Simulation summary

GaNbTaB (space group Cm) | PBEsol | formation energy -0.49 eV/atom
Pb₂Mg₂Se₃Te (space group Cm) | WC | computed smallest direct gap 1.374 eV
La₂GeMoO₈ (space group I-4), +0.8% equibiaxial strain in (001) | r2SCAN | volume 13.8 Å³/atom
Heusler HfPd2Sn (space group Fm-3m) | HSE06 | density of states within about 0.2 eV of the Fermi level 0.303 states/eV per atom | mean Fermi velocity 6.327 10⁵ m/s
Sn₂Ge₃ (space group R-3m) | PBEsol | lowest optical phonon at the zone centre (negative if imaginary) 28.63 cm⁻¹ | mean lattice thermal conductivity at 300 K 7.203 W/(m K) | lattice thermal conductivity across the c axis at 300 K 8.725 W/(m K) | mean lattice thermal conductivity at 300 K with a single isotope of each element 7.597 W/(m K)
Ta2TiVSi4 (space group Pmm2) | OFR2 | formation energy -0.30 eV/atom
Ba₂KSbO (space group P4/mmm) | PBEsol | bulk modulus 41 GPa
SnGe (space group F-43m) | LDA | volume 27.8 Å³/atom
TiMgCu₂S₂Se₂ (space group Fmm2) | r2SCANh | computed smallest direct gap 1.599 eV
TaCu2 (space group Fmmm) | r2SCAN+rVV10 | formation energy 0.11 eV/atom
W₄MoZr (space group F-43m) | r2SCAN | electron-phonon coupling constant λ 1.047 | electrons' mean free path at 300 K 1.862 nm
TaNTe (space group R-3m) | optPBE-vdW | density of states within about 0.2 eV of the Fermi level 0.314 states/eV per atom
W₅Ti₃ (space group Pmm2) | PBEsol (remark: without LO-TO splitting) | highest zone-center phonon frequency 331 cm-1
columbium (space group Fddd), +1.5% equibiaxial strain in (010) | PBEsol | computed band gap 0.00 eV; vs measured: unstrained Nb (Im-3m): band gap = 0 eV (a metal, no gap)
Co₅AlTa₂ (space group C222), uniaxially strained by +1.2% along [100] | MACE-MPA-0 (machine-learned potential) (remark: without LO-TO splitting) | highest zone-center phonon frequency 322 cm-1
LiNaSe₂ (space group P-6m2) | HSE06 (remark: doubtful) | computed smallest direct gap 1.277 eV
PtTe2 (space group P-3m1) | HSE12 | density of states within about 0.4 eV of the Fermi level 0.283 states/eV per atom
BaSeCl (space group Immm) | PBE0 | computed band gap 3.01 eV
NiAsSe (space group Pmn21) | LDA | formation energy -0.36 eV/atom
AlGaCu₂Te₂Se₂ (space group C2) | MN12-SX | computed smallest direct gap 1.554 eV
AlB₂P₂As (space group Imm2), external pressure of 7.5 GPa | PBEsol | lowest optical phonon at the zone centre (negative if imaginary) 91.31 cm⁻¹
MoW₂Ta (space group Imm2) | r2SCAN | density of states within about 0.2 eV of the Fermi level 0.357 states/eV per atom | mean Fermi velocity 8.074 10⁵ m/s
Ag₄LiF₅ (space group I4/m) | PBEsol (remark: doubtful: the gap is so narrow that the bands may be inverted) | mean electron effective mass 0.80 m_e
InTlNa₂I₄ (space group P2/m) | HSE06+BSE | refractive index at 589 nm with excitons 2.503